Calculated properties

1. BaNbF6 (P-1): DFT (r2SCAN) mean Bader basin volume (Ba) 23.3 Å³, mean Bader basin volume (Nb) 10.4 Å³, mean Bader basin volume (F) 14.0 Å³
2. Ni3Pt4Zn (I4/mmm): DFT (r2SCAN) mean Bader basin volume (Ni) 10.0 Å³, mean Bader basin volume (Pt) 16.8 Å³, mean Bader basin volume (Zn) 9.8 Å³
3. Ni4InSb (Cmcm): DFT (r2SCAN) mean Bader basin volume (Ni) 12.1 Å³, mean Bader basin volume (In) 18.7 Å³, mean Bader basin volume (Sb) 17.3 Å³
4. Pr2SnS5 (Pbam): DFT (r2SCAN) mean Bader basin volume (Pr) 19.0 Å³, mean Bader basin volume (Sn) 15.0 Å³, mean Bader basin volume (S) 25.3 Å³
5. C12H14N4O5 (P-1): r²SCAN+rVV10 mean Bader basin volume (C) 8.6 Å³, mean Bader basin volume (H) 4.0 Å³, mean Bader basin volume (O) 17.6 Å³, mean Bader basin volume (N) 16.3 Å³
6. Pd5Pt2Al (Pbam): DFT (r2SCAN) mean Bader basin volume (Pd) 15.1 Å³, mean Bader basin volume (Pt) 18.3 Å³, mean Bader basin volume (Al) 6.0 Å³
7. LaRuAl11 (C2/m): DFT (r2SCAN) mean Bader basin volume (La) 22.1 Å³, mean Bader basin volume (Ru) 34.6 Å³, mean Bader basin volume (Al) 15.0 Å³
8. Ni7GaSb2As2 (I4/mmm): DFT (r2SCAN) mean Bader basin volume (Ni) 12.2 Å³, mean Bader basin volume (Ga) 11.2 Å³, mean Bader basin volume (Sb) 22.2 Å³, mean Bader basin volume (As) 20.2 Å³
9. Zr2Ni2P3 (C2/m): DFT (r2SCAN) mean Bader basin volume (Zr) 13.2 Å³, mean Bader basin volume (Ni) 11.7 Å³, mean Bader basin volume (P) 18.6 Å³
10. MgCu4ZnIn2 (P4/mmm): DFT (r2SCAN) mean Bader basin volume (Mg) 5.7 Å³, mean Bader basin volume (Cu) 15.8 Å³, mean Bader basin volume (Zn) 13.4 Å³, mean Bader basin volume (In) 19.2 Å³
11. phase Pi (Al3Si2O7(OH)3): DFT (r2SCAN) mean Bader basin volume (Al) 3.2 Å³, mean Bader basin volume (H) 1.3 Å³, mean Bader basin volume (Si) 2.8 Å³, mean Bader basin volume (O) 13.5 Å³
12. CaCoGe3 (I4mm): DFT (r2SCAN) mean Bader basin volume (Ca) 13.4 Å³, mean Bader basin volume (Co) 15.0 Å³, mean Bader basin volume (Ge) 20.2 Å³